Computed values

Compound  Space group  System  Method  Remark  Result
In$_{2}$NAs  #160  -  r2SCAN  doubtful  bulk resistivity at room temperature 74.0 μΩ·cm
InAl5P6  C222  -  r2SCAN  -  bulk modulus K 87 GPa
manganese gallium boride (Mn$_{2}$GaB$_{6}$)  #166  cell parameters taken from Al$_{2}$GaB$_{6}$  WC  -  mean density of states in a window of roughly ±0.2 eV centred on E$_{F}$ 0.417 states/eV per atom; spin polarization around the Fermi energy 62.32 %; largest on-site spin moment 2.622 μ_B
CsK$_{2}$AsO$_{4}$  #121  -  LDA  doubtful  hole effective mass m$_{h}$* harmonically averaged over directions 2.865 m0
AgSbSe$_{2}$  #62  cell parameters taken from AgSbS$_{2}$  v2-sregTM  -  calculated E$_{g}$^dir 1.211 eV
niobium rhodium germanide (NbRhGe)  #216  uniaxial strain ε = +1% along [110]  r2SCAN  -  calculated density 8.471 g/cm³; average nearest-neighbor distance ⟨d$_{NN}$⟩ 2.569 Å; distance from germanium to the closest atom in its first coordination shell 2.571 Å; longest Ge–neighbour distance in the first coordination sphere 2.581 Å; mean lateral strain ε$_{lat}$ -0.305 %
molybdenum nitride (MoN$_{2}$)  #181  -  r2SCAN  doubtful  static dielectric constant 57.0
La$_{2}$Ni$_{2}$O$_{3}$N  #69  -  HSE06  -  V/N 13.1 Å³/atom
hafnium molybdenum nitride (Hf$_{2}$MoN$_{3}$)  #71  -  PBEsol  without LO-TO splitting  highest phonon wavenumber at q = 0 (without LO–TO splitting) 548 1/cm
CdZnPb2Bi4  I-4  -  r2SCAN  -  enthalpy of formation 0.09 eV/atom
Ti-Cu-Al compound TiCuAl$_{4}$  #156  -  PBEsol+DMFT  -  largest paramagnetic-state d-shell local moment at long times 0.229 μ_B; maximum short-time (τ = 0) d-shell moment 1.669 μ_B; quasiparticle mass enhancement 1/Z 1.115
titanium tantalum gallium carbide (TiTaGaC)  #164  -1.5% biaxial strain parallel to (0001)  GAM  -  calculated energy band gap 0.00 eV